[DFT (PBE)] B3 TiC, (110) surface, t_film = 6.7 Å: E_vac − E_VBM = 3.73 eV
[PET-MAD-S 1.6 (machine-learned potential)] PdAuSn2 (P-3m1): formation energy from the elements = -0.31 eV atom⁻¹
[optB88-vdW] FeBiSbTe4 (R3m), atomically thin sheet, thickness of 2 layers: average DOS within approximately ±0.2 eV of the Fermi level = 0.666 states/eV per atom, spin polarisation in the vicinity of the Fermi level = -72.05 %, largest local magnetic moment (spin contribution) = 3.248 μB
[r2SCAN0] InGaAs2 (P3m1), (11-20) surface, 6.2 Å film: calculated bandgap = 2.35 eV; vs experimental value: Ga0.5In0.5As (alloy, F-43m): band gap 0.72 eV (polycrystal, 300 K, direct, n = 5e16 to 2.5e18 cm-3, photoconductivity)
[DFT (PBEsol)] Pb5Se3Te2 (C2/m), (100) surface, 6.4 Å film: electron affinity χ = 3.91 eV
[DFT (PBE)] WMoC2 (P-3m1), (10-10) surface, t_film = 10.1 Å: surface energy σ = 2.29 J/m²
[DFT (r2SCAN)] AgCuIn4 (I422), (100) surface, t_film = 10.2 Å: work function φ = 4.07 eV
[DFT (LDA)] SnSi3C4 (P3m1): calculated bandgap = 1.16 eV
[DFT (PBEsol)] rock salt InN (Fm-3m): formation energy from the elements = 0.12 eV atom⁻¹; vs experimental value: InN (wurtzite, P63mc): formation enthalpy -19.3 kJ/mol, or -0.1 eV/atom
[DFT (PBEsol)] orthorhombic LiMgN, neutral Mg vacancy defect, 24-atom supercell: net spin magnetisation per cell = 1.982 μB, largest local magnetic moment (spin contribution) = 0.262 μB
[BLYP+D3] In5BN6 (P31m), In-site Cd (site 2 of 2), site fraction 1/15 (remark: doubtful: it includes the strain energy of another functional's geometry): ΔE_sub = 1.04 eV
[DFT (PBEsol)] PdNi2 (P-3m1), (11-20) surface, 3.9 Å film (remark: doubtful): average DOS within approximately ±0.2 eV of the Fermi level = 1.787 states/eV per atom
[rev-vdW-DF2] Pt2S2SeTe (P3m1), neutral Pt self-interstitial, 24-atom supercell, referenced to the pure elements: formation energy E_f = 1.97 eV
[DFT (PBEsol)] CdZnS2 (P3m1): formation energy from the elements = -0.68 eV atom⁻¹
[HSE06@PBE] matlockite-type BaFI (P4/nmm), (100) surface, t_film = 6.9 Å: calculated bandgap = 4.09 eV
[DFT (LDA)] Al4PAsSb2 (Cm), (010) surface, t_film = 8.3 Å: E_vac − E_VBM = 5.18 eV